Simulation summary

Within DD-r2SCANH, AlInO2 (space group I4mm, no. 107) is found to have a computed Eg of 4.24 eV.